Computed values

r²SCAN + T-matrix and Boltzmann transport gives the Hf_Si defect in beta-Si3N4 in #176 (uncharged defects, mean over crystal directions) (remark: this method missed its lab check; rough, as it's largely extrapolated to long waves; this method makes the pure crystal's conductivity far too high) a κ_lat(300 K) at a defect concentration of 1×10²¹ cm⁻³ of 16.6 W/mK. r²SCAN+rVV10 gives an inhibitor layer of (dimethylamino)trimethylsilane (bound by SiMe3(NMe2) → SiC3H9* + C2H6N*) on Mo(110), with half a layer of O in threefold hollows (2×1) (1.82 nm² cell) (remark: this method missed its lab check on layers' densities and losses; sensitive to the site) a differential adsorption reaction energy per molecule, 0 → 0.6 molecules/nm² (negative = exothermic) of -2.20 eV, a differential adsorption reaction energy per molecule, 0.6 → 1.1 molecules/nm² (negative = exothermic) of -2.14 eV and a differential adsorption reaction energy per molecule, 1.1 → 1.7 molecules/nm² (negative = exothermic) of -0.64 eV. harmonic transition-state theory on rev-vdW-DF2 gives the reaction RuCl2(CO)3* + Si* → RuCl(CO)3* + SiCl* on Ru(0001) (remark: this method missed its lab check on barriers; only an estimate, as no saddle converged; further bonds break past the saddle) a log10 of the forward rate constant in site⁻¹ s⁻¹ at 200 °C and unit coverages of 6.2, a log10 of the forward rate constant in site⁻¹ s⁻¹ at 300 °C and unit coverages of 7.2, a log10 of the forward rate constant in site⁻¹ s⁻¹ at 400 °C and unit coverages of 7.9 and a base-10 logarithm of the per-site reverse rate constant in s⁻¹ at 300 °C and unit coverages of 3.4. harmonic transition-state theory on rev-vdW-DF2 predicts that Al(N(CH3)2)2Br* → Al(N(CH3)2)Br* + N(CH3)2* on the Al/Sc-terminated Al3Sc(111) surface (remark: this method missed its lab check on barriers) has a log10 of the forward rate coefficient in s⁻¹ at 200 °C of 6.9, a log10 of the forward rate coefficient in s⁻¹ at 300 °C of 8.0, a log10 of the forward rate coefficient in s⁻¹ at 400 °C of 8.8, a base-10 logarithm of the per-site reverse rate constant in s⁻¹ at 300 °C and unit coverages of 7.7 and a reactive sticking coefficient at 300 °C (log10) of 0.0. PBEsol on HSE06 geometries predicts that a H_i-O_i pair in monoclinic HfO2 in #14 (charge 0, spin 1/2, about C1 symmetry, nucleus: O with 3 Hf at 2.03 to 2.11 Å, 2.35 Å from the atom with the most spin) (remark: this charge is never the stable one) has an a_iso(¹⁷O) of -21.1 MHz, an axial component of the ¹⁷O hyperfine tensor, (A∥ − A_iso)/2 of -16.4 MHz, an electric quadrupole interaction constant eQV_zz/h of O-17 of 1.05 MHz and a local spin population from Voronoi analysis of 0.100 electrons. r²SCAN with semicore states gives a Zn atom (bonded to 4 O at 1.91 to 2.04 Å) in amorphous In-Ga-Zn oxide (In:Ga:Zn = 4:2:3) (defect-free, quenched sample 5) (remark: such values missed their lab check; a learned potential made the glass) a QCC C_Q for Zn-67 of -18.6 MHz. LAK on r²SCAN geometries gives an In atom (bonded to 6 O; 2.46 Å from the defect) at interstitial H (charge +1; as a hydroxyl; nearest metals Ga at 2.3 Å, Zn at 2.5 Å, In at 2.5 Å, Ga at 2.6 Å and Zn at 2.9 Å) in amorphous 2:1:2 indium-gallium-zinc oxide (remark: such values missed their lab check, which had only other elements; a learned potential made the glass) a quadrupole coupling constant C_Q of ¹¹⁵In of -151 MHz. rev-vdW-DF2 gives an ordered monolayer of the phosphonic acid C11H25O3P (R-PO(OH)2 → RPO3H* + ½ H2, R = undecyl) on Cu(111) (clean surface) (coverage 4.55 molecules nm⁻², 1 per surface cell) a number of gauche defects in the chains of 0 per cell, an average number of bonds formed with the substrate of 3 per molecule and an average O–Cu bond length (molecule–surface) of 2.18 Å. transition-state theory on HSE06-D3(BJ)//r²SCAN+rVV10 predicts that tricarbonyl(cycloheptatriene)molybdenum adsorbed on a full inhibitor layer of bis(dimethylamino)dimethylsilane (bound by SiMe2(NMe2)2 + H* → SiC4H12N* + C2H7N; 2.1 per nm²), less one molecule per cell, on OH-terminated amorphous SiO2 (4.1 OH nm⁻²) (surface cell area 1.45 nm²) (remark: not checked against measurements; one patch of a glass that a learned potential made; the reference layer relaxed to a lower form; the slab has a lower form; with estimated vibrations) has an Arrhenius activation energy of molecular desorption at 250 °C of 0.75 eV, a base-10 logarithm of the rate constant for desorption of the intact molecule in s⁻¹ at 150 °C of 9.0, a base-10 logarithm of the rate constant for desorption of the intact molecule in s⁻¹ at 250 °C of 10.7 and a base-10 logarithm of the rate constant for desorption of the intact molecule in s⁻¹ at 350 °C of 11.9. PBE0-D3(BJ)//ωB97X-D3(BJ) gives the gas-phase electron-impact dissociative ionization CH2FCF3 + e⁻ → F⁺ + CF3CH2 + 2e⁻ (parent molecule: 1,1,1,2-tetrafluoroethane) a thermodynamic threshold energy at 0 K of 22.01 eV. transition-state theory with Eckart tunneling on ωB97M-V//ωB97X-D3(BJ) predicts that the exchange reaction SiCl4(g) + Si2H6(g) → SiHCl3(g) + SiH3SiH2Cl(g) (remark: not checked against measurements) has a log10 of the per-collision reaction probability at 100 °C in the high-pressure limit of -30.0, a log10 of the per-collision reaction probability at 200 °C in the high-pressure limit of -24.6, a log10 of the per-collision reaction probability at 300 °C in the high-pressure limit of -21.1 and a log10 of the per-collision reaction probability at 400 °C in the high-pressure limit of -18.7. ωB97M-V//ωB97X-D3(BJ) predicts that gaseous Ru(tBu-dad) (name: (1,4-di-tert-butyl-1,4-diazabutadiene)ruthenium) (remark: the singlet is spin-contaminated, so the true gap may differ much; a ground state's spin is unsure) has a singlet–triplet splitting ΔE_ST (singlet minus triplet, no ZPE) of 0.02 eV. HSE06 + Boltzmann transport with a constant mean free path predicts that YAuIn in #189 (r2SCAN-optimized geometry) (remark: the same calculation in r2SCAN missed its lab check; so anisotropic that a polycrystal's value can lie far from the mean) has an initial slope dρ_H/dB of the ordinary Hall resistivity for B ∥ a at 295 K (negative if electron-like) of 3.26 ×10⁻¹⁰ m³/C, a low-field ordinary Hall coefficient R_H at 295 K for B ∥ c of 46.8 ×10⁻¹⁰ m³/C and a directional mean of the ordinary Hall coefficient for ω_cτ ≪ 1 at 295 K (R_H < 0 for electrons) of 17.8 ×10⁻¹⁰ m³/C. TASK on r²SCAN geometries predicts that ZnO (space group P63mc) doped with 1.2×10²¹ cm⁻³ Sb (2.78% of the Zn sublattice) (ordered doping, neutral 3m-symmetry centers, lattice parameters constrained to undoped r2SCAN values, excluding spin-orbit coupling) (remark: the same calculation in HSE06 missed its lab check; another form is close in energy, and other methods may prefer it) has a calculated ΔE_g (undoped host, same electron density, jellium background) of -0.068 eV, a shift of the absorption edge to higher energy in the dopant-free host with the same number of extra electrons in jellium of 1.225 eV, a Drude effective mass of the pure host with as many conduction electrons on a homogeneous positive background of 0.458 m0 and an unscreened Drude plasma energy with the dopants replaced by jellium at the same free-electron density of 1.88 eV. binary-encounter-Bethe (BEB) theory on Hartree-Fock orbitals with an ωB97M-V threshold gives gaseous Ir(OH)3 (name: trihydroxoiridium) (remark: not checked against measurements; Hartree-Fock's electronic state may differ from DFT's) a maximum total ionisation cross section by electron impact of 10.6 Å² and an electron kinetic energy at the ionisation cross-section peak (E_peak) of 90 eV. dielectric-dependent range-separated hybrid r²SCAN gives O at the S site of monolayer SnS in its puckered, phosphorene-type phase (free-standing) (remark: the defect holds the carrier little better than the perfect sheet does; the same atoms are lower as another defect; one charge is never the lowest in HSE06 (negative U); such values missed their lab check) a (-/2-) charge transition level above the VBM of 2.64 eV, a (-/2-) charge transition level below the CBM of 0.44 eV and a (-1/-2) transition level referenced to vacuum of -3.03 eV. r²SCAN + SOC + Boltzmann transport with a constant mean free path predicts that HfMoSi in Pnma (r2SCAN structure, axes b < a < c) (remark: the same calculation in r2SCAN missed its lab check; a component's sign depends on the scattering that is assumed) has an initial slope dρ_H/dB of the ordinary Hall resistivity for B ∥ a at 295 K (negative if electron-like) of 1.32 ×10⁻¹⁰ m³/C, an ordinary Hall coefficient R_0 at 295 K in a weak field parallel to b (negative for electron-like carriers) of -6.19 ×10⁻¹⁰ m³/C, a low-field ordinary Hall coefficient R_H at 295 K for B ∥ c of 2.00 ×10⁻¹⁰ m³/C and a directional mean of the ordinary Hall coefficient for ω_cτ ≪ 1 at 295 K (R_H < 0 for electrons) of -0.961 ×10⁻¹⁰ m³/C. PBE0-D3(BJ)/SMD//B3LYP-D4 with no outer waters predicts that the aqueous conversion of [SnCl2(OH)3(H2O)]⁻ (octahedral, singlet) to [SnCl2(OH)3]⁻ (trigonal bipyramidal, singlet) (balanced by liquid water) (remark: not checked against measurements) has a standard free energy change ΔG° at 25 °C of -6.0 kJ mol⁻¹. DFT (r2SCAN) gives Mn substituting for Cu at the (211) twin boundary in θ-CuAl2 (substituting on the most compressed Cu site, one solute atom per 0.74 nm²) (remark: not checked against measurements) an energy of the segregated solute minus that of the solute on a substitutional site in bulk CuAl2 of 0.23 eV. hybrid DFT (HSE06) gives the Cl_P defect in GaP a (2+/0) charge transition level above the VBM of 1.54 eV and a (2+/0) charge transition level below the CBM of 0.72 eV. a collision-limit estimate on PBE0-D3(BJ) gives the gas-phase reaction InF3(PH3) → InF3 + PH3 (remark: not checked against measurements) an upper bound on log10(k∞/s⁻¹) at 200 °C of 7.3, an upper bound on log10(k∞/s⁻¹) at 300 °C of 8.9 and an upper bound on log10(k∞/s⁻¹) at 400 °C of 10.1. r²SCAN+rVV10 gives HfO2 in the tetragonal P42/nmc structure with La replacing 18.8% of the cations, charge-balanced by vacancies on 4.69% of the O sites (relaxed lattice parameters and positions (zero stress), one Hf26La6O61 SQS, no configurational averaging) (remark: the tetragonal cell is distorted, and is tetragonal only on average) a volume per cation of 34.94 Å³. optB88-vdW//rev-vdW-DF2 predicts that surface-bound PH2 on silicon-terminated NiSi2(111) (remark: the same calculation in rev-vdW-DF2 missed its lab check) has a formation energy relative to PH3(g) and H2(g) of -0.79 eV. ωB97M-V//ωB97X-D3(BJ) predicts that gas-phase fragmentation of the SbFCl⁻ anion to F⁻ and neutral SbCl (remark: not checked against measurements; a ground state's spin is unsure) has a dissociation energy at 0 K of 2.67 eV. r²SCAN+rVV10 gives a bilayer of WSSe (S-W-Se from the bottom) on MoSSe (S-Mo-Se from the bottom) with its upper layer shifted 7/12 of the cell's long diagonal from AbA AcA stacking (sites lettered from the bottom, anions in capitals, strained to a common lattice, AbA BaB is at 1/3) (remark: not checked against measurements) a stacking energy relative to AbA BaB of 22.06 meV per unit cell, an interlayer distance between facing atomic planes of 3.318 Å and a potential step (top vacuum minus bottom vacuum) of 1405.3 mV. optB88-vdW//rev-vdW-DF2 gives the Ni(CO)/Ni(111) adsorption system (remark: the same calculation in rev-vdW-DF2 missed its lab check) a ΔE_f [Ni(s), CH4(g), H2O(g), H2(g) reference] of 1.87 eV. r²SCAN ΔSCF on HSE06 geometries predicts that a Si atom (bonded to 3 Si at 2.36 to 2.62 Å and 1 Ge at 2.41 Å; 2.2 Å from the defect's centre; 3.3 Å into the Si0.75Ge0.25 from the interface) at a Si vacancy (charge -2; 4.8 Å into the Si0.75Ge0.25 from the interface) in a stack of SiO2/Si0.75Ge0.25(001) system with the in-plane lattice parameter fixed to that of Si (remark: atoms' shifts narrowly missed their lab check; one small model of the interface; the alloy is an ordered stand-in; the frozen core made Si's shifts 12% too large in test molecules) has a Si 2p binding energy shift referenced to the average in the interior of defect-free Si0.75Ge0.25 of -0.97 eV. RPBE on rescaled r²SCAN geometries predicts that an unsupported Ø 1.21 nm nanowire with [2-1-10] axial orientation, made of WC in #187 (32-atom W16C16 repeat unit) (remark: not checked against measurements) has an E − E_bulk per atom at 0 K of 0.817 eV per atom and an effective surface energy γ_eff at 0 K (excess energy per nominal area) of 3.73 J/m². ωB97X-D3(BJ) predicts that the gas-phase silylation TiI4 + SiHCl3 → Ti(SiCl3)I3 + HI has a reaction entropy ΔS_r (298 K, 1 bar) of -10.8 J/(mol K) and a ΔZPVE from reactants to products of -8.9 kJ mol⁻¹. HSE06 on r²SCAN geometries gives an In atom (neighbours O at 2.07, 2.07, 2.08 and 2.15 Å; nearest metal In at 3.11 Å; 2.02 Å from the defect) at an O vacancy (charge +1; the missing O was bonded to 2 In and 2 Zn; nearest metals Zn at 2.0 Å, In at 2.0 Å, In at 2.1 Å, Zn at 2.2 Å and Zn at 3.1 Å) in amorphous 5:1:6 indium-gallium-zinc oxide (remark: a learned potential made the glass; it may ionize in a larger cell; this form is never the stable one in HSE06) a s-orbital spin population in the atom's PAW sphere of 0.011 electrons, a p-projected spin density integrated over the atomic PAW sphere of 0.008 electrons and a spin-up minus spin-down d occupation in the atom's PAW sphere of 0.005 electrons. HSE06 on r²SCAN geometries predicts that an O atom (bonded to 2 In and 1 Zn at 1.93 to 2.08 Å) in amorphous InGaZnO4 (cooled at 270 K/ps) (defect-free, quenched sample 6) (remark: such values missed their lab check; a learned potential made the glass) has an electric quadrupole coupling constant C_Q of the O-17 nucleus of 5.15 MHz. r²SCAN + T-matrix and Boltzmann transport gives the Pb_Ga defect in GaAs (1×10²⁰ cm⁻³ of defects in the +1 charge state, neglecting phonon-carrier scattering) (remark: this method missed its lab check on dopants that give free carriers; the defect's scattering is probably a little low) an average phonon-defect scattering rate at 0.5 THz due to force-constant changes only of 0.0042 ns⁻¹, an average phonon-defect scattering rate at 1 THz due to force-constant changes only of 0.096 ns⁻¹, an average phonon-defect scattering rate at 1.5 THz due to force-constant changes only of 0.98 ns⁻¹, an average phonon-defect scattering rate at 2 THz due to force-constant changes only of 20 ns⁻¹, an average phonon-defect scattering rate at 3 THz due to force-constant changes only of 14 ns⁻¹ and an average phonon-defect scattering rate at 4 THz due to force-constant changes only of 0.43 ns⁻¹.